Simulation summary

Compound, Symmetry, Functional, Remark, Excess enthalpy over a mechanical mixture of I4/mcm CaTiO3 and I4/mcm SrTiO3 [meV per atom]
SrCaTi2O6, "I-42m, #121", HSEsol, doubtful: it includes the strain energy of another functional's geometry, 7.932